DFT results

a free-standing (111) slab of polar orthorhombic (Pca21) HfO2 with 3 cation layers (polar axis c, with 1 × (F⁻ added on the positive face and O replaced by F on the negative face) per 45 Å² cell) was studied in r2SCAN+rVV10 (remark: not checked against measurements), where its mean bond length of O bound to 4 cations (at the polarization's positive face) equals 2.17 Å and its mean Bader charge of O bound to 4 cations (at the polarization's positive face) equals -1.34 e.
a free-standing (010) film of 6 cation layers cut from polar orthorhombic (Pca21) Hf0.5Zr0.5O2 (polar axis c, Hf and Zr in alternate planes, with 3 H2O taken up on each face per 27 Å² cell) was studied in r2SCAN+rVV10 (remark: not checked against measurements), where its mean bond length of O bound to 4 cations (at the surface) equals 2.18 Å, its mean Bader charge of O bound to 4 cations (at the surface) equals -1.34 e, its mean bond length of OH bound to 1 cation (at the surface) equals 2.02 Å, its mean Bader charge of OH bound to 1 cation (at the surface) equals -0.66 e, its mean bond length of OH bound to 2 cations (at the surface) equals 2.15 Å and its mean Bader charge of OH bound to 2 cations (at the surface) equals -0.68 e.